DFT results

We ran MACE-MPA-0 (machine-learned potential) on rhombohedral NbLiO3 (R3c, no. 161) and found that its total-energy difference E − E_R-3c is -33.90 meV per atom.